Simulation summary

[rev-vdW-DF2] reaction Ir(EtCp)(chd)* → Ir(chd)* + (EtCp)* on Ir(211) precovered with 7.7 NH per nm², 1.82 nm² cell, chd: 1,3-cyclohexadiene: TS Ir···C distance (bond cleavage) = 2.45 Å, imaginary frequency of the transition state (magnitude, rigid slab) = 423 cm-1, Q_ads^TS (Bader, net) = -0.37 e, ZPE difference between transition state and initial state = -0.07 eV